Crystal	Symmetry	Case	Method	Electronic DOS in a window of about ±0.4 eV centered on the Fermi energy [states/eV per atom]
Zr5Ti2N7	I4/mmm	Ta substituting for Zr (site 2 of 3), 10% Ta	r2SCAN	0.397